Simulation summary

MoW₄Ta₂ (space group R3̄m, #166), uniaxial [0001] strain of +0.8% / r2SCAN / density of electronic states g(E) within roughly 0.2 eV on either side of the Fermi level 0.358 states/eV per atom / strain-induced change in total energy 0.748 meV per atom / uniaxial stress σ (positive in tension) 1.857 GPa
TaNb₂ (space group C2/m, #12), uniaxial [100] strain of +1.5% / r2SCAN / density of electronic states g(E) within roughly 0.2 eV on either side of the Fermi level 1.397 states/eV per atom / mean magnitude of the group velocity on the Fermi surface 4.770 10⁵ m/s
Cu2Si (space group Immm) / HSE06 / density of electronic states g(E) within roughly 0.2 eV on either side of the Fermi level 0.207 states/eV per atom / mean magnitude of the group velocity on the Fermi surface 10.92 10⁵ m/s / relative total energy (P6̄2m phase taken as zero) 17.93 meV per atom
WNb (space group Cmmm, #65), P = 2.5 GPa / HSE06 / density of electronic states g(E) within roughly 0.2 eV on either side of the Fermi level 0.601 states/eV per atom / mean magnitude of the group velocity on the Fermi surface 7.751 10⁵ m/s
ZrPt8 (space group I4/mmm) / r2SCAN / density of electronic states g(E) within roughly 0.2 eV on either side of the Fermi level 0.885 states/eV per atom
CoCd₄ (space group I4/m, #87) / HSEsol / density of electronic states g(E) within roughly 0.2 eV on either side of the Fermi level 0.245 states/eV per atom
Zr2CuAl2 (space group P4/mbm) / HISS / density of electronic states g(E) within roughly 0.2 eV on either side of the Fermi level 0.347 states/eV per atom
InY₃N (space group Pm3̄m, #221), biaxially strained by +2.25% in the (001) plane / r2SCAN / density of electronic states g(E) within roughly 0.2 eV on either side of the Fermi level 0.420 states/eV per atom / polarization-averaged intraband plasma energy 3.062 eV / intraband plasma frequency ωp (E ∥ ab) 3.102 eV / Drude plasma frequency for light polarized along c 2.980 eV / ρ × λ (directional average) 23.41 10⁻¹⁶ Ω m² / ρλ perpendicular to the c-axis 22.80 10⁻¹⁶ Ω m²
PtNO₂F₆ (space group Cmmm, #65) / r2SCAN / density of electronic states g(E) within roughly 0.2 eV on either side of the Fermi level 0.540 states/eV per atom / spin polarisation near the Fermi level -93.75 % / highest spin moment of any atom 0.424 μB
MgLa2TlN (space group P4/mmm) / r2SCAN / density of electronic states g(E) within roughly 0.2 eV on either side of the Fermi level 0.274 states/eV per atom / G_VRH 45.56 GPa / Young's modulus E in the Hill approximation 113.1 GPa / single-crystal elastic constant C11 144.1 GPa / single-crystal elastic constant C12 27.85 GPa / single-crystal elastic constant C13 53.87 GPa
Al₂ZnMgSr (space group Imm2, #44) / HISS / density of electronic states g(E) within roughly 0.2 eV on either side of the Fermi level 0.346 states/eV per atom
In₂Pt₂CdMg (space group P4̄m2, #115), +2% biaxial strain in (001), no Poisson relaxation / PBEsol / density of electronic states g(E) within roughly 0.2 eV on either side of the Fermi level 0.422 states/eV per atom / average in-plane normal stress (+ tensile, − compressive) 3.784 GPa
Cu₂Ta₃ (space group I4/mmm, #139), in the unit cell of V₃Cu₂ / HSE12s / density of electronic states g(E) within roughly 0.2 eV on either side of the Fermi level 0.406 states/eV per atom
LuCaS₂ (space group P6₃/mmc, #194) / mBEEF / density of electronic states g(E) within roughly 0.2 eV on either side of the Fermi level 0.347 states/eV per atom
SnCrO₂ (space group P6₃/mmc, #194), biaxially strained by +0.75% in the (112̄0) plane / HSE06 / density of electronic states g(E) within roughly 0.2 eV on either side of the Fermi level 0.084 states/eV per atom / spin polarisation near the Fermi level 0.06 % / highest spin moment of any atom 2.664 μB / strain-induced change in total energy 1.110 meV per atom / average in-plane normal stress (+ tensile, − compressive) 2.163 GPa
NbWCN (space group Amm2) / PBEsol / density of electronic states g(E) within roughly 0.2 eV on either side of the Fermi level 0.131 states/eV per atom